MgCrNiO4 (space group Pmmn) was studied in PBE+U, where its a-axis length equals 5.734 Å, its b equals 10.23 Å and its unit-cell edge length c equals 5.071 Å.